Calculated properties

Within DFT-r2SCAN, an isolated 1.11 nm thick (111) slab of cubic Ir [#225] (5 atomic layers, with 7.8 H atoms/nm² adsorbed in an ordered layer on the top face, 300 K, current along [1-21]) (remark: not checked against measurements; for the clean film: its moments are unsure) is found to have a ratio to the clean film's ballistic conductance (along the same crystal direction) of 0.836.